{"compound": "Mg3Ir3Ga2B", "space_group": "P-62m, No. 189", "method": "DFT (r2SCAN)", "Ir 5d partial density of states at the Fermi level per eV per Ir atom": 0.50, "Ga 4s partial density of states at the Fermi level per eV per Ga atom": 0.050, "Ga 4p partial density of states at the Fermi level per eV per Ga atom": 0.49, "B 2p partial density of states at the Fermi level per eV per B atom": 0.13}
{"compound": "ScIr2Si2", "space_group": "P4/nmm, No. 129", "method": "DFT (r2SCAN)", "real part of the dielectric constant at a wavelength of 633 nm": 1.7, "Im(ε) at 633 nm": 17}
{"compound": "Y2Cr4Ga3C3", "space_group": "C2/c, No. 15", "method": "DFT (r2SCAN)", "average Bader volume per Y atom [Å3]": 13.9, "average Bader volume per Cr atom [Å3]": 10.5, "average Bader volume per Ga atom [Å3]": 19.4, "average Bader volume per C atom [Å3]": 11.7}
{"compound": "TlCu(SO4)(OH)", "space_group": "P2_1/m, No. 11", "method": "r²SCAN+rVV10", "elastic constant C44 [GPa]": 5.0, "elastic constant C55 [GPa]": 17.9, "elastic constant C66 [GPa]": 19.9, "elastic constant C15 [GPa]": 10.4, "elastic constant C25 [GPa]": -0.1, "elastic constant C35 [GPa]": 7.6}
{"compound": "TaNbSe4", "space_group": "P-6m2, No. 187", "method": "r²SCAN+rVV10", "Pugh's ductility index (B/G)": 1.58, "longitudinal speed of sound [km/s]": 3.37, "transverse acoustic velocity [km/s]": 1.98, "mean sound speed [km/s]": 2.19, "Debye temperature [K]": 232, "minimum lattice contribution to the thermal conductivity [W/m·K]": 0.51}
{"compound": "RuRhPt", "space_group": "Pmmn, No. 59", "method": "DFT (r2SCAN)", "avg. Im ε_inter for λ from 800 to 2500 nm": 112}
{"compound": "K2TlGaF6", "space_group": "R-3, No. 148", "method": "DFT (r2SCAN)", "electron effective mass for density of states calculations [mₑ]": 1.2, "effective density of states at the conduction band edge at 300 K [cm⁻³]": 3.3e+19, "energy offset of the second conduction band from the first [eV]": 1.57, "effective mass (holes) [mₑ]": 2.8, "density-of-states mass md* for holes [mₑ]": 7.4, "300 K effective density of valence-band states NV [cm⁻³]": 5e+20}
{"compound": "La3MgNi8", "space_group": "R3m, No. 160", "method": "DFT (r2SCAN)", "La 5d orbital occupancy per atom": 2.7, "DOS-weighted average of E − EF over occupied La 5d states [eV]": -2.80, "La 4f orbital occupancy per atom": 0.3, "DOS-weighted average of E − EF over occupied La 4f states [eV]": -1.85, "Ni 3d orbital occupancy per atom": 8.9, "DOS-weighted average of E − EF over occupied Ni 3d states [eV]": -1.83}
{"compound": "Ga3Sn5", "space_group": "Cmmm", "method": "DFT (r2SCAN)", "CIELAB lightness": 94, "color coordinate a*": -1, "b* coordinate in CIELAB colour space": -2, "C*": 2}
{"compound": "C16H11MnMoO9S2", "space_group": "P-1", "method": "r²SCAN+rVV10", "C 2p orbital occupancy per atom": 2.5, "barycentre of the filled part of the C 2p band referenced to the valence band edge Ev [eV]": -5.61, "O 2p orbital occupancy per atom": 4.4, "barycentre of the filled part of the O 2p band referenced to the valence band edge Ev [eV]": -5.36, "S 3p orbital occupancy per atom": 4.2, "barycentre of the filled part of the S 3p band referenced to the valence band edge Ev [eV]": -3.15}
{"compound": "Mg2Pt8Sb", "space_group": "P4/mmm", "method": "DFT (r2SCAN)", "remark": "metallic, and in good metals electrons carry most of the heat", "Pugh's ductility index (B/G)": 2.55, "longitudinal speed of sound [km/s]": 4.29, "transverse acoustic velocity [km/s]": 2.18, "mean sound speed [km/s]": 2.44, "Debye temperature [K]": 287, "minimum lattice contribution to the thermal conductivity [W/m·K]": 0.75}
{"compound": "FeCo5In4", "space_group": "P4/mmm", "method": "DFT (r2SCAN)", "imaginary part of the interband dielectric function at 3 eV": 11, "imaginary part of the interband dielectric function at 5 eV": 11}
{"compound": "La2CoIr3As4", "space_group": "P-4m2, No. 115", "method": "DFT (r2SCAN)", "enthalpy of formation [eV per atom]": -0.86}
{"compound": "Cu2ZrTe2Se", "space_group": "C2/m, No. 12", "method": "DFT (r2SCAN)", "Cu 3d orbital occupancy per atom": 9.8, "DOS-weighted average of E − EF over occupied Cu 3d states [eV]": -2.93, "Zr 4d orbital occupancy per atom": 2.9, "DOS-weighted average of E − EF over occupied Zr 4d states [eV]": -3.17, "Te 5s orbital occupancy per atom": 1.8, "DOS-weighted average of E − EF over occupied Te 5s states [eV]": -11.81}
{"compound": "CrRhGeO6", "space_group": "P4_2nm, No. 102", "method": "r²SCAN+U", "Cr 3d partial density of states at the Fermi level per eV per Cr atom": 0.14, "Rh 4d partial density of states at the Fermi level per eV per Rh atom": 0.20, "Ge 4s partial density of states at the Fermi level per eV per Ge atom": 0.001, "Ge 4p partial density of states at the Fermi level per eV per Ge atom": 0.002, "O 2p partial density of states at the Fermi level per eV per O atom": 0.054}
{"compound": "Tb2NiAs2", "space_group": "P6_3/mmc, No. 194", "method": "DFT (r2SCAN)", "reflectivity at 450 nm [%]": 37, "reflectivity at 550 nm [%]": 41, "reflectivity at 633 nm [%]": 43, "reflectivity at 650 nm [%]": 42}
{"compound": "Rb3AlAs2", "space_group": "Ibam, No. 72", "method": "r²SCAN+rVV10", "V/N [Å³/atom]": 33.6}
{"compound": "CsMnSbS3", "space_group": "Cmcm, No. 63", "method": "r²SCAN+rVV10", "electron effective mass for density of states calculations [mₑ]": 2.2, "effective density of states at the conduction band edge at 300 K [cm⁻³]": 8.2e+19, "energy distance to the next-lowest conduction band with the same spin orientation [eV]": 0.00, "effective mass (holes) [mₑ]": 0.30, "density-of-states mass md* for holes [mₑ]": 0.66, "300 K effective density of valence-band states NV [cm⁻³]": 1.4e+19}
{"compound": "TiNiPdIn", "space_group": "F-43m, No. 216", "method": "DFT (r2SCAN)", "unscreened plasma energy of the conduction electrons [eV]": 3.90, "lowest bulk plasmon energy [eV]": 13.34, "αs (opaque sample) [%]": 46, "visible light transmittance of a 10 nm film [%]": 23, "avg. Im ε_inter for λ from 800 to 2500 nm": 29}
{"compound": "C8H12N6NiO6", "space_group": "P2_1/c, No. 14", "method": "r²SCAN+rVV10", "Vzz(Ni) [×10²¹ V/m²]": -4.12, "electric field gradient asymmetry η at the nickel nucleus": 0.05, "Ni quadrupolar coupling magnitude [MHz]": 16.1, "position of the highest-frequency peak in the nickel NQR spectrum [MHz]": 8.06}
{"compound": "Ba2PuN3", "space_group": "Cmcm, No. 63", "method": "hybrid DFT (HSE06)", "calculated Eg [eV]": 1.06}
{"compound": "Pt7CuBi2Sb2", "space_group": "I4/mmm, No. 139", "method": "DFT (r2SCAN)", "imaginary part of the interband dielectric function at 3 eV": 13, "imaginary part of the interband dielectric function at 5 eV": 5.6}
{"compound": "Li2CdUSe4", "space_group": "P2/m, No. 10", "method": "DFT (r2SCAN)", "net magnetization [T]": 0.13}
{"compound": "YSc2Pd9", "space_group": "P4/mmm, No. 123", "method": "DFT (r2SCAN)", "mean net atomic charge of Y from Bader analysis [e]": 1.73, "mean net atomic charge of Sc from Bader analysis [e]": 1.67, "mean net atomic charge of Pd from Bader analysis [e]": -0.56}